DFT results

Compound, Case, Functional, Remark, Result
clean Ir(111) surface, "band of the bend of CH bonded to two C and Ru (the 6th highest in wavenumber of 6 such; 3 modes per cell) at the reacting site after the step RuCp2 → Ru(C5H5)* + C5H5*, simulation cell of 1.0 nm²", r2SCAN+rVV10, such values missed their lab check in r2SCAN+rVV10; the product may have lower forms, harmonic wavenumber of the band's lowest mode 800 cm-1; harmonic wavenumber of the band's highest mode 822 cm-1
amorphous SiO2 slab bearing 4.1 OH per square nanometer of surface, "band of the antisymmetric C-H stretch of CH3 bonded to N (mixed with the antisymmetric C-H stretch of CH3 bonded to C; the higher in wavenumber of 2 such; 2 modes per cell) at the reacting site before the step (O)2Hf(NEtMe)2* + H2O → (O)2Hf(NEtMe)(OH)* + HNEtMe (earlier: Hf(NEtMe)4 binds at O-H and loses NEtMe as HNEtMe, then the grafted group loses NEtMe as HNEtMe to another O-H), simulation cell of 1.5 nm²", r2SCAN+rVV10, "such values missed their lab check in r2SCAN+rVV10; one small patch, and a learned potential made the glass", harmonic wavenumber of the band's lowest mode 3083 cm-1; harmonic wavenumber of the band's highest mode 3100 cm-1; harmonic wavenumber (as seen by a field normal to the surface) 3100 cm-1; harmonic wavenumber (as seen by a field parallel to the surface) 3094 cm-1
β-Si3N4(0001) with 6.0 NH2 and 6.0 NH per nm², "band of the rock of NH2 bonded to Si (mixed with the bend of CH bonded to two C and Ru; 2 modes per cell) at the reacting site after the step N-H* + Ru(EtCp)(dmpd) → N-Ru(EtCp)* + Hdmpd (dmpd = 2,4-dimethylpentadienyl), 1.5 nm² cell", r2SCAN+rVV10, such values missed their lab check in r2SCAN+rVV10; the product may have lower forms, harmonic wavenumber of the band's lowest mode 892 cm-1; harmonic wavenumber of the band's highest mode 921 cm-1; harmonic wavenumber (as seen by a field normal to the surface) 919 cm-1; harmonic wavenumber (as seen by a field parallel to the surface) 906 cm-1